DFT-PBEsol run on W6Ni7 in R-3m, (10-11) surface, 12.1 Å film finished: surface energy γ = 3.35 J/m2
BEEF-vdW run on Co2 Fe2 Ni1 Pt1 in P-3m1, (10-10) surface, 10.5 Å film finished: electronic density of states near the Fermi level (within about 0.2 eV) = 0.727 states/eV per atom, spin polarisation of the electronic states near the Fermi level = -57.92 %, largest local spin magnetic moment μ_spin = 2.972 Bohr magnetons